First-principles data

crystal  space group  theory  calculated band gap with spin-orbit coupling [eV]
LaNiAgSn2  P4/nmm  DFT (r2SCAN)  0.00
WPd7Pt4  P-1  DFT (r2SCAN)  0.00
AgBiSe3  Cmcm  hybrid DFT (HSE06)  0.00
K2BiO3  C2/m  hybrid DFT (HSE06)  0.00